Simulation summary

When Si on Hf's site near the interface of amorphous HfO2 on amorphous InGaZn4O7 (2.5 Å into the amorphous HfO2 from interface 1, at a site bonded to 7 O) is calculated with HSE (remark: one site in one model; a metastable level; includes a wider rearrangement of the stack; not converged with the cell's size; this method missed its lab check; includes rebonding), the vertical level above valence band of amorphous InGaZn4O7 (charge +1 to 0) is 3.11 eV, the relaxation energy after the vertical transition (charge +1 to 0) is 1.75 eV, the vertical level above valence band of amorphous InGaZn4O7 (charge 0 to +1) is 0.32 eV, the relaxation energy after the vertical transition (charge 0 to +1) is 1.04 eV and the mass-weighted displacement ΔQ between the charge states (+1/0) is 13.2 amu^½ Å.